Simulation summary

formula, space group, method, remark, enthalpy of formation [eV per atom], measured
Pb2STe, #123, LAK, doubtful: it includes the strain energy of another functional's geometry, -0.5, -
LiLa2ZnIn2, #187, WC, doubtful: it includes the strain energy of another functional's geometry, -0.3, -
CdSiSb2, #160, DFT (LDA), -, 0.2, -
Li2TeO4 (lithium tellurate), #63, r²SCAN+D3(BJ), doubtful: it includes the strain energy of another functional's geometry, -1.6, -
CaCdCl4, P2/m, PBE+D4, -, -1.9, -
tetragonal PbTiO3, P4mm, DFT-r2SCAN, doubtful: it includes the strain energy of another functional's geometry, -2.5, "formation enthalpy = -1198.7 kJ/mol (macedonite, 298.15 K)"
Ge5SSeTe3, #107, PET-OMAD-S (machine-learned potential), -, -0.1, -
MgSn2CoO4, #6, DFT-PBEsol, -, -1.3, -
TiWO5, I4mm, DFT-PBE, -, -2.4, -
TaNbO5, #10, DFT-PBE, doubtful: it includes the strain energy of another functional's geometry, -2.7, -
BaPbZr2S6, #123, DFT-PBEsol, -, -1.4, -
Mg3Cd3Sb4, #111, DFT (LDA), doubtful: it includes the strain energy of another functional's geometry, 0.0, -